DFT results

Compound	Symmetry	Theory	Remark	Result
TiGe2O6	No. 162	TM	-	orientationally averaged effective hole mass (harmonic average) 1.009 mₑ
CsScTe2	No. 160	r²SCAN	doubtful	orientationally averaged effective hole mass (harmonic average) 0.369 mₑ
Ra4TeSeF4	No. 65	optB88-vdW	doubtful	orientationally averaged effective hole mass (harmonic average) 0.739 mₑ
kesterite CZGSe	-	r²SCAN	-	orientationally averaged effective hole mass (harmonic average) 0.154 mₑ
ordered Rb0.4Li0.6I	No. 12	PBEsol	-	orientationally averaged effective hole mass (harmonic average) 0.880 mₑ; G_VRH 6.29 GPa; modulus of elasticity (Hill average) 16.17 GPa; ω_max(Γ) of the simulation cell 310.2 1/cm; ν (Hill average) 0.286; polycrystalline longitudinal sound velocity 2.316 km/s
NaAlSe2	No. 166	r²SCAN	-	orientationally averaged effective hole mass (harmonic average) 0.559 mₑ
Mg3Cd3SeTe5	No. 156	PBEsol+D3	-	orientationally averaged effective hole mass (harmonic average) 0.316 mₑ
aluminium niobate (AlNbO4)	No. 14	MVS	-	orientationally averaged effective hole mass (harmonic average) 2.834 mₑ